Calculated properties

Within HSE06 ΔSCF on r²SCAN+rVV10 geometries, an N atom (bonded to 3 Si, and to Zn of the surface) of intact adsorbed trisilylamine on ZnO(0001) (wurtzite, hydroxylated, 5.6 bridging OH/nm²) (coverage 0.92 per nm²) (remark: its lab check passed, but had no case like this; the slab has an unscreened polarization field; the slab's own field lowers the top's lines by roughly 0.2 eV against the substrate's; at best metastable, as a reacted form is lower; a bond of the surface opens) is found to have a binding energy Eb of the nitrogen 1s level with respect to the vacuum level of the surface without adsorbates (calibrated to one measured line) of 401.12 eV.
Interstitial Ir in beta-Si3N4 (P63/m) (charge +2, spin 1/2, about Ci symmetry, nucleus: Si with 4 N at 1.71 to 1.76 Å, 3.51 Å from the atom with the most spin, mean of 2 alike) was studied in r²SCAN on HSE06 geometries (remark: the isotropic part lacks core polarization), where its Fermi-contact hyperfine coupling a for silicon-29 equals 4.40 MHz and its silicon-29 dipolar hyperfine coupling constant (A∥ − A_iso)/2 equals -0.46 MHz.
HCO(ads) on (CH3)3CN-precovered Mo(321) with a (CH3)3CN areal density of 3.0 × 10^14 cm⁻² (1.67 nm² cell) was studied in rev-vdW-DF2 (remark: this method missed its lab check on clean surfaces; the layer has a lower arrangement that the search missed; the search may have missed a lower arrangement of the layer; the clean surface's cell may differ in width), where its adsorption energy difference from the bare surface (positive if weaker) equals 0.18 eV.
Within DD-PBE0 on HSE06 geometries, Cr on the Ga site in zinc-blende GaAs (F-43m) (charge -1, spin 2, about Cs symmetry, nucleus: Ga with 4 As at 2.43 to 2.47 Å, 3.99 Å from the atom with the most spin, mean of 2 alike) is found to have a spin density integrated over the atom's Voronoi cell of 0.017 electrons.
Within CCSD(T)//ωB97X-D3(BJ), dissociative electron attachment to gas-phase Pd(O2CH)2 forming O2CH⁻ and Pd(O2CH) (remark: not checked against measurements) is found to have a 0 K thermochemical threshold energy of 0.09 eV.
Within binary-encounter-Bethe (BEB) theory on G0W0 levels//ωB97X-D3(BJ), gaseous SbMe2(NEt2) (name: (diethylamido)dimethylantimony) (remark: not checked against measurements) is found to have a total cross section for ionization by electron impact at 50 eV of 25.3 Å², a total cross section for ionization by electron impact at 70 eV of 26.2 Å², a total cross section for ionization by electron impact at 100 eV of 25.0 Å², a total cross section for ionization by electron impact at 200 eV of 19.3 Å², a total cross section for ionization by electron impact at 500 eV of 11.1 Å² and a total cross section for ionization by electron impact at 1000 eV of 6.67 Å².
Within r²SCAN+rVV10, an isolated slab with 6 metal-atom layers built from bulk ferroelectric Pca21 Hf0.5Zr0.5O2 in the (010) orientation (polar axis c, Hf and Zr in alternate planes, with 3 H2O taken up on each face per 27 Å² cell) (remark: the same calculation in HSE06 missed its lab check; some molecules are loosely bound and turn easily; sensitive to the arrangement of H; the k-mesh can miss a band edge) is found to have an ionization energy from the bulk VBM at the surface with the higher vacuum level of 6.41 eV and an ionization energy from the bulk VBM at the surface with the lower vacuum level of 6.35 eV.
An ordered monolayer of the phosphonic acid C18H39O3P (R-PO(OH)2 → RPO3* + H2, R = octadecyl) on pristine Au(111) (4.58 molecules per nm², 1 per cell) was studied in rev-vdW-DF2 (remark: this kind of calculation missed its lab check; without the herringbone reconstruction), where its monolayer thickness (top atom of the uncoated surface to top atom of the molecules, excluding H) equals 21.1 Å.
Within r²SCAN+rVV10 on rev-vdW-DF2 geometries, an ordered monolayer of the alcohol C12H26O (R-OH → RO* + ½ H2, R = dodecyl) on pristine Rh(111) (4.02 molecules per nm², 1 per cell) (remark: this kind of calculation missed its lab check; such changes were mostly too negative) is found to have a Φ_coated − Φ_uncoated of -1.37 eV.
Within a mean-field microkinetic model on rev-vdW-DF2 (worse than guessing on published processes), thermal ALD of Ir on Ir(211) from Ir(EtCp)(chd), then H2O (doses: 10 Pa for 2 s then 100 Pa for 10 s, with 5 s purges, chd: 1,3-cyclohexadiene) (remark: this model missed its lab check; every site acts as a step edge in the model; the precursor already loosens a ligand as it lands; the model has no sink for the precursor's carbon, so any that stays limits growth; no growth of Ir, with solid C favoured; that may be false, as this functional puts deposition too far uphill) is found to have a net growth per cycle (GPC) of Ir at 100 °C of 0.00 atoms/nm².
MgZnO2(Pmc21):Nb_Zn 12.5%, 2.6×10²¹ cm⁻³ (ordered alloy, periodic array of neutral dopants, at the undoped r2SCAN lattice, site symmetry m, no spin-orbit coupling) was studied in LAK on r²SCAN geometries (remark: not checked against measurements; the host is distorted throughout the cell; another form is close in energy, and other methods may prefer it), where its valence-band shift ΔEv relative to the undoped crystal, aligned at the host cores equals -0.203 eV, its spectral weight retained by the valence band edge equals 64 %, its niobium character of the valence band edge equals 0.3 % and its valence band edge spin splitting (minority minus majority) equals 0.005 eV.
A Ga atom (neighbours O at 1.82, 1.84 and 1.90 Å; H at 1.60 Å; nearest metal Ga at 3.06 Å; 1.6 Å from the defect) at an O vacancy holding one H (charge -1; as H on metal; the missing O was bonded to 2 In and 1 Ga; nearest metals In at 2.0 Å, In at 2.1 Å, Ga at 2.1 Å, Zn at 2.7 Å and Zn at 3.2 Å) in a-InGaZnO (In:Ga:Zn = 2:1:1) was studied in HSE06 ΔSCF on r²SCAN geometries (remark: not checked against measurements; a learned potential made the glass; it may ionize in a larger cell; metals trap two of the electrons, and in HSE06 such forms are almost never as stable as charge +1; without the cell's charged background, about 0.2 eV higher per unit of positive charge), where its ΔEB(Ga 2p) with respect to the pristine-film Ga average equals -0.32 eV.
Within rev-vdW-DF2, Ni(iPr-dad)2 adsorbed on Al/Ni-terminated NiAl(110) precovered with 4.9 C2H5 per nm² (1.64 nm² cell, iPr-dad: 1,4-diisopropyl-1,4-diazabutadiene) is found to have a net atoms-in-molecules (AIM) charge of the adsorbate of 0.11 e, an adsorption-induced work function change of -0.41 eV and a highest harmonic vibrational frequency of the adsorbate of 3110 cm^-1.
Fe migration by the vacancy mechanism in W2C (P-31m) (on W's site, paired with a vacancy of W) was studied in PBEsol on r²SCAN geometries (remark: not checked against measurements), where its vacancy–solute binding energy, positive for attraction equals 0.32 eV.
An O atom (neighbours In at 2.15 Å (which has 5 O), In at 2.16 Å (6 O), In at 2.16 Å (6 O), In at 2.33 Å (6 O); 2.38 Å from the defect) at interstitial H (charge -1; as H on metal; nearest metals In at 1.7 Å, In at 2.2 Å, In at 2.6 Å, In at 2.8 Å and In at 2.9 Å) in amorphous In2O3 was studied in HSE06 ΔSCF on r²SCAN geometries (remark: not checked against measurements; a learned potential made the glass; usually not the lowest form at this charge; without the cell's charged background, about 0.2 eV higher per unit of positive charge), where its ΔEB(O 1s) with respect to the pristine-film O average equals -0.31 eV.
Within rev-vdW-DF2//r²SCAN+rVV10, the etch step (*O)2SnF2 + HF(g) + H2O(g) → (*O)SnF3···*OH + H2O(g) (HF adding across the Sn-O back bond, with H2O as the proton's relay; once the site has reacted with 1 HF; Sn in place of the reacting Si atom; the site also has a dative bond to *OH) on low-cristobalite SiO2(101) carrying 4.9 single silanol (≡Si–OH) sites per nm² (1.63 nm² cell) (remark: r2SCAN+rVV10 missed its lab check on barriers; a barrierless path may exist; a higher saddle may lie on the way; the saddle covers only a later part of the step) is found to have an Ea (from the adsorbed state) of 0.46 eV.
Within PBEsol, antipolar orthorhombic (Pbca) Hf0.5Zr0.5O2 doped with 3.12 cat.% Zn, charge-compensated by oxygen vacancies on 1.56% of the O sites (clamped to the polar phase's (111) plane at 0% biaxial strain, in its own lowest orientation, one quasi-random Zr16Hf15ZnO63 cell) (remark: not checked against measurements) is found to have a smallest pseudocubic lattice constant of 5.018 Å, a median of the three pseudocubic lattice parameters of 5.069 Å and a longest pseudocubic axis of 5.239 Å.
One impact of a neutral 25 eV Ar atom on initially bare TiN(100), after 5.6 exchanges per nm² of N for O (incident along the normal, aimed at a point 0.1 Å from the highest Ti atom, on a line that passes 0.10 Å from Ti 0.2 Å below the top and 1.94 Å from N at the top, slab at 0 K) was studied in r²SCAN molecular dynamics (remark: one trajectory, not a mean), where its peak recoil kinetic energy of any single O atom in the slab equals 0.68 eV.
Within LC-ωPBE-D3(BJ)/SMD//B3LYP-D4, the oxidation of the Ga–Sb bond in the GaSb cluster model GaCl2(H2O)-SbH2 by Br2 in aqueous solution (3 further explicit waters, etchant at 1 mol/L, multistep oxidation) (remark: this method missed its lab check; the change with temperature is unreliable; a deeper minimum may come first, from which it would be higher; rough, as its top isn't a saddle; the metal has fewer neighbors than in many solids, so may react far more easily than its film; the metal may hold too few waters; ωB97M-V's barriers on metals are below measured ones) is found to have a lg(k/s⁻¹) per bond from Eyring theory at 80 °C and c(etchant) = 1 mol/L of 10.4.
Within HSE06, O interstitial defect in the vicinity of the orthorhombic HfO2(100)/a-SiO2 interface (5.6 Å into the orthorhombic HfO2 from interface 2, bonded to 3 Hf + 1 O at charge 0, bonded to 3 Hf at charge -2) (remark: one site in one model; shallow levels aren't counted) is found to have an equilibrium defect charge state for EF at the orthorhombic HfO2 VBM of 0.00 e and a favored charge state at EF = EC of orthorhombic HfO2 of -2 e.
Hf on the La site next to an O self-interstitial in hexagonal La2O3 (P-3m1) (charge +2, spin 1/2, about C1 symmetry, nucleus: La with 7 O at 2.32 to 2.73 Å, 2.65 Å from the atom with the most spin) was studied in HSE06 (remark: the isotropic part lacks core polarization), where its ¹³⁹La Fermi contact hyperfine coupling equals 11.3 MHz and its lanthanum-139 axial hyperfine parameter b (with A∥ = a + 2b) equals 18.8 MHz.
Au on the Ga site in wurtzite GaN (charge -1, spin 1/2, about C3v symmetry, nucleus: Ga with 4 N at 1.88 to 1.96 Å, 3.21 Å from the atom with the most spin, mean of 6 alike) was studied in HSE06, where its nuclear quadrupole coupling constant (NQCC) of gallium-69 equals -17.3 MHz, its quadrupolar asymmetry parameter ηQ equals 0.13, its spin density integrated over the atom's Voronoi cell equals -0.001 electrons and its net p-electron spin within the atom's projector augmented-wave sphere equals -0.001 electrons.
Within harmonic transition-state theory on optB88-vdW//rev-vdW-DF2, the reaction SiH4* + F* → SiH3* + HF* on Si-terminated tetragonal MoSi2(112) precovered with 16.9 F per nm² (1.24 nm² cell) (remark: the same calculation in rev-vdW-DF2 missed its lab check on clean surfaces' barriers; the surface itself rearranges; the layer has a lower arrangement that the search missed; the layer rearranges into a lower form than its reference; may include a further rebuilding of the surface; the barrier may be too low, as DFT didn't follow the whole path) is found to have a log10 of the forward reaction rate per site in s⁻¹ at unit coverages and 200 °C of -15.1, a log10 of the forward reaction rate per site in s⁻¹ at unit coverages and 300 °C of -10.2 and a log10 of the forward reaction rate per site in s⁻¹ at unit coverages and 400 °C of -6.8.
B on the Mg site next to N on the O site in B1 MgO (charge 0, Cs symmetry, local vibrational mode: the 4th highest of 4, shared by the defect's B and N) was studied in r2SCAN, where its fractional contribution of the defect's boron atom to the kinetic energy of the mode equals 0.61, its fractional contribution of the defect's nitrogen atom to the kinetic energy of the mode equals 0.14, its fraction of the mode's kinetic energy on an O atom 1.47 Å from the defect's B (larger fraction of 2 such atoms) equals 0.06, its fraction of the mode's kinetic energy on an O atom 1.47 Å from the defect's B (smaller fraction of 2 such atoms) equals 0.06 and its vibration angle of the defect's B atom from a ⟨111⟩ direction equals 2 degrees.